Calculated properties

cubic BiAuCa2 (Fm-3m), (001) in-plane biaxial strain of -1.5%; GGA-PBEsol; strain energy: 4.125 meV/atom; average in-plane stress (tensile positive): -1.642 GPa
tetragonal Al2GeS (I-42d), (110) in-plane biaxial strain of -1.5%; SG4; strain energy: 4.297 meV/atom; average in-plane stress (tensile positive): -2.080 GPa